When a Zn atom (with a share of the trapped electrons; neighbours O at 2.01, 2.01 and 2.26 Å; nearest metal Zn at 2.44 Å; 2.42 Å from the defect) at an O vacancy (charge 0; the missing O was bonded to 1 Ga and 2 Zn; nearest metals Zn at 1.8 Å, Zn at 2.4 Å, Ga at 3.5 Å, Zn at 3.6 Å and Zn at 3.6 Å) in non-crystalline InGaZnO4 is calculated with DFT-r2SCAN (remark: a learned potential made the glass; it may ionize in a larger cell; includes a lasting rearrangement of the glass), the additional s electron count in the atom's sphere compared with its defect-free value is 0.07. When an In atom (with a share of the trapped electrons; neighbours O at 2.14, 2.28 and 2.50 Å; nearest metal Zn at 2.94 Å; 2.51 Å from the defect) at an O vacancy holding one H (charge -1; as H on metal; the missing O was bonded to 1 In, 1 Ga and 1 Zn; nearest metals Ga at 1.8 Å, Zn at 2.0 Å, In at 2.5 Å, Zn at 3.0 Å and Zn at 3.3 Å) in non-crystalline In–Ga–Zn oxide with [In]:[Ga]:[Zn] = 2:1:2 is calculated with DFT-r2SCAN (remark: a learned potential made the glass; it may ionize in a larger cell; metals trap two of the electrons, and in HSE06 such forms are almost never as stable as charge +1; includes a lasting rearrangement of the glass), the additional s electron count in the atom's sphere compared with its defect-free value is 0.30.